Simulation summary

* monoclinic Ge3Sb2Se3Te3 [#8]: SCAN conduction-band effective mass 0.18 mₑ
* monoclinic ordered Mg0.5Cd0.5Cl2 [#12]: PBE+D3(BJ) conduction-band effective mass 0.45 mₑ
* Pb2MoWO8 [I-4]: WC conduction-band effective mass 1.08 mₑ
* NaCl-type sodium hydride: r2SCAN conduction-band effective mass 0.48 mₑ
* LaY2NbO7 [Cmcm]: PBE (remark: doubtful) conduction-band effective mass 1.80 mₑ
* orthorhombic zirconium(IV) silicate [#26]: PBEsol (remark: doubtful) conduction-band effective mass 1.46 mₑ
* orthorhombic ordered LiAl0.5Ga0.5O2 [#20]: PBEsol conduction-band effective mass 0.44 mₑ
* CsSnICl2 [P4/mmm]: r2SCAN conduction-band effective mass 0.09 mₑ
* monoclinic Ge2Sb2Se2S3 [#8]: PBE (remark: doubtful: the gap is so narrow that the bands may be inverted) conduction-band effective mass 0.12 mₑ
* monoclinic In3TeSeS [#8], two-dimensional (2D) nanosheet, 2L: LDA conduction-band effective mass 0.15 mₑ
* plumbous oxide, two-dimensional (2D) nanosheet: PBEsol conduction-band effective mass 0.46 mₑ
* orthorhombic ordered Sc0.5Al0.25In0.25N [#25]: LDA conduction-band effective mass 0.55 mₑ
* tetragonal ordered Sc0.8In0.2N [#87]: LDA conduction-band effective mass 0.57 mₑ
* monoclinic ordered W0.5Mo0.5SSe [#6], two-dimensional (2D) nanosheet, 1 layer thick: PBE+D3(BJ) (remark: doubtful) conduction-band effective mass 0.69 mₑ
* tetragonal Ge2CO2 [#119], two-dimensional (2D) nanosheet, 3L: r2SCAN+D3(BJ) conduction-band effective mass 0.31 mₑ
* tetragonal AgBiMo2O8 [#82]: r2SCAN conduction-band effective mass 1.57 mₑ
* rhombohedral HfZrTiS6 [#146], two-dimensional (2D) nanosheet, 1 layer thick: r2SCAN+D3(BJ) conduction-band effective mass 0.58 mₑ
* rhombohedral BiSbSe2Te [#160], two-dimensional (2D) nanosheet, 2L: r2SCAN+rVV10 conduction-band effective mass 0.11 mₑ
* hexagonal gallium monosulfide [#187], two-dimensional (2D) nanosheet, 4L: PBE+D3(BJ) (remark: doubtful) conduction-band effective mass 0.46 mₑ
* Mg8SiGe3 [Pm-3m]: WC conduction-band effective mass 0.23 mₑ
* orthorhombic ordered Zn0.75Cd0.25S0.75Se0.25 [#38]: PBE+D3 conduction-band effective mass 0.14 mₑ
* 3R-moly disulfide [#160]: LDA conduction-band effective mass 0.60 mₑ [measured: MoS2 (P63/mmc): electron mass = 0.85 m_e (approximate, electron-doped surface layer, density of order 1e13 cm-2, ARPES)]
* orthorhombic PbSn3O4 [#38], two-dimensional (2D) nanosheet, 2L: PBE+D3(BJ) conduction-band effective mass 0.40 mₑ
* delta-zinc(II) chloride: r2SCAN conduction-band effective mass 0.45 mₑ